| Compound | System | Functional | Remark | Result |
|---|---|---|---|---|
| amorphous InGaZnO_x (In/Ga/Zn molar ratio 1/4/1) | O atom (bonded to 1 Ga and 2 Zn at 1.84 to 1.91 Å), defect-free, quenched sample 8 | HSE06 on r2SCAN geometries | such values missed their lab check; a learned potential made the glass | quadrupole coupling C_Q of ¹⁷O 4.54 MHz |
| amorphous gallium-zinc oxide (5:1 Ga:Zn) | O atom (bonded to 2 Ga and 1 Zn; 3.08 Å from the defect) at an O vacancy holding two H (charge 0; as two H on metals; the missing O was bonded to 3 Ga; nearest metals Ga at 1.7 Å, Ga at 1.9 Å, Ga at 2.1 Å, Zn at 2.9 Å and Ga at 3.0 Å) | r2SCAN | such values missed their lab check; a learned potential made the glass | quadrupole coupling C_Q of ¹⁷O 5.66 MHz; field-gradient asymmetry η 0.30 |
| amorphous indium-zinc oxide (5:1 In:Zn) | O atom (bonded to 4 In; 3.50 Å from the defect) at interstitial H (charge -1; as H on metal; nearest metals In at 1.9 Å, In at 2.0 Å, In at 2.9 Å, In at 3.1 Å and In at 3.3 Å) | HSE06 on r2SCAN geometries | such values missed their lab check; a learned potential made the glass; usually not the lowest form at this charge; includes a lasting rearrangement of the glass | quadrupole coupling C_Q of ¹⁷O 2.43 MHz |
| amorphous gallium-zinc oxide (1:1 Ga:Zn) | O atom (bonded to 1 Ga and 2 Zn; 3.62 Å from the defect) at interstitial H (charge -1; as H on metal; nearest metals Zn at 1.7 Å, Zn at 1.8 Å, Zn at 2.3 Å, Zn at 2.4 Å and Zn at 2.7 Å) | LAK on r2SCAN geometries | such values missed their lab check; a learned potential made the glass; usually not the lowest form at this charge; includes a lasting rearrangement of the glass | quadrupole coupling C_Q of ¹⁷O 4.29 MHz |
| amorphous In-Ga oxide (In:Ga = 2:1) | O atom (bonded to 2 In and 1 Ga; 2.51 Å from the defect) at interstitial H (charge +1; as a hydroxyl; nearest metals Ga at 2.4 Å, In at 2.6 Å, Ga at 2.9 Å, In at 2.9 Å and In at 3.1 Å) | r2SCAN | such values missed their lab check; a learned potential made the glass | quadrupole coupling C_Q of ¹⁷O 4.19 MHz; field-gradient asymmetry η 0.51 |
| amorphous indium-zinc oxide (1:1 In:Zn) | O atom (bonded to 1 In and 3 Zn; 2.90 Å from the defect) at an O vacancy (charge +2; the missing O was bonded to 1 In and 2 Zn; nearest metals Zn at 2.0 Å, In at 2.1 Å, Zn at 2.4 Å, Zn at 3.4 Å and Zn at 3.4 Å) | HSE06 on r2SCAN geometries | such values missed their lab check; a learned potential made the glass; includes a lasting rearrangement of the glass | quadrupole coupling C_Q of ¹⁷O -1.93 MHz |
| amorphous In-Ga-Zn oxide (In:Ga:Zn = 3:1:1) | O atom (bonded to 1 In, 2 Ga and 1 Zn; 2.73 Å from the defect) at an O vacancy holding one H (charge +1; as H on metal; the missing O was bonded to 2 In, 1 Ga and 1 Zn; nearest metals Ga at 1.7 Å, In at 2.2 Å, In at 2.3 Å, Zn at 2.7 Å and Ga at 3.2 Å) | r2SCAN | such values missed their lab check; a learned potential made the glass; includes a lasting rearrangement of the glass | quadrupole coupling C_Q of ¹⁷O -3.95 MHz; field-gradient asymmetry η 0.59 |
| amorphous InGaZnO_x (In/Ga/Zn molar ratio 2/1/3) | O atom (bonded to 3 In and 1 Zn; 3.28 Å from the defect) at an O vacancy (charge 0; the missing O was bonded to 2 In, 1 Ga and 1 Zn; nearest metals In at 2.3 Å, In at 2.4 Å, Zn at 2.5 Å, Ga at 3.0 Å and Zn at 3.2 Å) | HSE06 on r2SCAN geometries | such values missed their lab check; a learned potential made the glass | quadrupole coupling C_Q of ¹⁷O 2.70 MHz |